First-principles data

Q: What does DFT-r2SCAN give for a Ga atom (bonded to 4 O; 2.36 Å from the defect) at interstitial H (charge -1; as a hydroxyl; nearest metals Ga at 2.4 Å, Ga at 2.6 Å, Ga at 2.9 Å, Zn at 3.0 Å and Ga at 3.1 Å) in non-crystalline Ga-Zn oxide of metal composition Ga:Zn = 2:1 (remark: not checked against measurements; a learned potential made the glass; metals trap two of the electrons; without the cell's charged background, about 0.2 eV higher per unit of positive charge; with the core hole its sign may differ)?
A: The ΔEB(Ga 1s, initial state) with respect to the pristine-film Ga average is 0.43 eV and the initial-state ΔBE(Ga 1s) vs. the same atom without the defect is 0.12 eV.

Q: What does DFT-r2SCAN give for a Ga atom (bonded to 4 O; 3.95 Å from the defect) at interstitial H (charge -1; as H on metal; nearest metals Ga at 1.6 Å, Ga at 2.3 Å, Ga at 3.0 Å, Ga at 3.1 Å and Ga at 3.2 Å) in amorphous Ga2O3 (remark: not checked against measurements; a learned potential made the glass; usually not the lowest form at this charge; without the cell's charged background, about 0.2 eV higher per unit of positive charge; with the core hole its sign may differ)?
A: The ΔEB(Ga 1s, initial state) with respect to the pristine-film Ga average is -0.14 eV and the initial-state ΔBE(Ga 1s) vs. the same atom without the defect is 0.04 eV.

Task: estimate the DFT-r2SCAN result for a Ga atom (bonded to 4 O; 3.83 Å from the defect) at an O vacancy holding two H (charge +2; as one H on metal and a hydroxyl; the missing O was bonded to 3 Ga; nearest metals Ga at 1.8 Å, Ga at 2.1 Å, Ga at 2.1 Å, Ga at 3.1 Å and Ga at 3.6 Å) in non-crystalline In-Ga oxide of metal composition In:Ga = 1:5 (remark: not checked against measurements; a learned potential made the glass; without the cell's charged background, about 0.2 eV higher per unit of positive charge; with the core hole its sign may differ).
Answer: ΔEB(Ga 1s, initial state) with respect to the pristine-film Ga average -0.10 eV and initial-state ΔBE(Ga 1s) vs. the same atom without the defect 0.15 eV

Q: What does DFT-r2SCAN give for a Ga atom (bonded to 4 O; 3.83 Å from the defect) at an O vacancy (charge 0; the missing O was bonded to 2 Ga and 2 Zn; nearest metals Ga at 1.2 Å, Ga at 1.6 Å, Zn at 2.4 Å, Zn at 2.4 Å and Zn at 3.4 Å) in non-crystalline Ga-Zn oxide of metal composition Ga:Zn = 1:1 (remark: not checked against measurements; a learned potential made the glass; with the core hole its sign may differ)?
A: The ΔEB(Ga 1s, initial state) with respect to the pristine-film Ga average is 0.34 eV and the initial-state ΔBE(Ga 1s) vs. the same atom without the defect is -0.07 eV.

Q: What does DFT-r2SCAN give for a Ga atom (bonded to 5 O; 3.55 Å from the defect) at interstitial H (charge -1; as H on metal; nearest metals Ga at 1.5 Å, Ga at 2.7 Å, Ga at 2.8 Å, Ga at 3.2 Å and Zn at 3.4 Å) in amorphous Ga-Zn oxide (Ga:Zn = 5:1) (remark: not checked against measurements; a learned potential made the glass; usually not the lowest form at this charge; without the cell's charged background, about 0.2 eV higher per unit of positive charge; with the core hole its sign may differ)?
A: The ΔEB(Ga 1s, initial state) with respect to the pristine-film Ga average is 0.19 eV and the initial-state ΔBE(Ga 1s) vs. the same atom without the defect is -0.05 eV.

Q: What does DFT-r2SCAN give for a Ga atom (bonded to 4 O; 3.39 Å from the defect) at interstitial H (charge -1; as H on metal; nearest metals Zn at 1.6 Å, Zn at 1.8 Å, In at 2.6 Å, Ga at 3.1 Å and Ga at 3.4 Å) in amorphous In-Ga-Zn-O (In:Ga:Zn = 2:3:1) (remark: not checked against measurements; a learned potential made the glass; usually not the lowest form at this charge; includes a lasting rearrangement of the glass; without the cell's charged background, about 0.2 eV higher per unit of positive charge; with the core hole its sign may differ)?
A: The ΔEB(Ga 1s, initial state) with respect to the pristine-film Ga average is 0.05 eV and the initial-state ΔBE(Ga 1s) vs. the same atom without the defect is -0.13 eV.